Simulation summary

At the optB88-vdW level, AlZn$_{2}$RbS$_{4}$ [#121] shows a computed band-gap energy of 1.25 eV.
According to HISS, Mn$_{8}$Pd [#139] has a computed band-gap energy of 0.00 eV.
At the rMGGAC level, Cs2PbCl5Br [I4mm] shows a computed band-gap energy of 1.88 eV.
At the DSH+SOC level, SnCs$_{2}$Cl$_{3}$Br [#107] shows a computed band-gap energy of 2.63 eV.
According to DFT-PBEsol, FrBe2BO3F2 [R32] (-2% biaxial strain in the (0001) plane) has a computed band-gap energy of 5.42 eV.
At the mTASK level, Rb2CuAuO4 [Amm2] shows a computed band-gap energy of 1.32 eV.
According to r²SCAN+rVV10, ZnAs$_{2}$ [#164] has a computed band-gap energy of 0.00 eV. Measurements on ZnAs2 (P21/c) find a band gap of 0.9 eV (298 K).
According to hybrid DFT (HSE06), GaZr$_{6}$Si [#200] (on the lattice of Nb6GaSi) has a computed band-gap energy of 0.00 eV.